Computed values

Crystal; Space group; System; Theory; Remark; Result
4H-silicon carbide; #186; carbon vacancy complexed with silicon-site vanadium, on the hexagonal site of C and the hexagonal site of Si, net spin 1 μB at charge 0 and 0 μB at charge -1; r2SCAN + one-dimensional multiphonon theory with HSE06 coupling; "the spin is unsure; such values missed their lab check badly, and real capture can be far faster"; direct multiphonon capture cross-section at 300 K (electron capture at charge 0) 3e-20 cm²
beta-silicon nitride; #176; silicon-site germanium complexed with silicon-site germanium, net spin 1 μB at charge -1 and 0 μB at charge -2, in a metastable form at charge -1; HSE06 + one-dimensional multiphonon theory; "it has rearranged away from the named sites; one charge is never the lowest (negative U); such values missed their lab check badly, and real capture can be far faster"; "direct multiphonon capture cross-section at 300 K (electron capture at charge -1) 1.2e-19 cm²; direct multiphonon capture cross-section at 150 K (electron capture at charge -1) 3.6e-21 cm²; direct multiphonon capture cross-section at 450 K (electron capture at charge -1) 6.8e-19 cm²; direct multiphonon capture coefficient at 300 K (electron capture at charge -1) 1.6e-12 cm³/s; activation energy of the capture cross-section near 300 K (electron capture at charge -1) 0.12 eV"